DFT results

According to transition-state theory on r²SCAN+rVV10 (no better than guessing on published processes), the initial uptake of tetrakis(tert-butoxo)hafnium after the inhibitor bis(dimethylamino)dimethylsilane (100 Pa; a layer with a one-molecule gap in each cell wherever it stays) on pristine Ru(0001) compared to a-HfO2 with a surface OH density of 6.7 per nm² (P_prec = 10 Pa) (remark: this method missed its lab check on sticking probabilities; first steps on ideal surfaces, not a film's selectivity; one patch of a glass that a learned potential made; this approach missed its lab check on selectivity; uptake on HfO2 is rough; uptake on Ru(0001) may be too high) has a lg of the substrate-to-substrate uptake rate ratio, Ru(0001) divided by HfO2, T = 150 °C of -0.2, a lg of the substrate-to-substrate uptake rate ratio, Ru(0001) divided by HfO2, T = 250 °C of -0.6 and a lg of the substrate-to-substrate uptake rate ratio, Ru(0001) divided by HfO2, T = 350 °C of -0.2.